compound, space group, theory, result
K3BiS3, P213, r2SCAN shifted to the HSE06 gap+SOC, long-wavelength index of refraction 2.13; ε_∞ 4.52; index of refraction at 589 nm 2.28; Abbe's number 7.9; direct absorption onset at α = 1 μm⁻¹ 3.04 eV; calculated absorption onset energy minus bandgap 0.01 eV
francium niobium chloride FrNbCl6, C2/c, r2SCAN+rVV10 shifted to the HSE06 gap, long-wavelength index of refraction 2.01; ε_∞ 4.05; index of refraction at 589 nm 2.12; Δn(λ → ∞) 0.017; optical birefringence at 589 nm 0.026; Abbe's number 11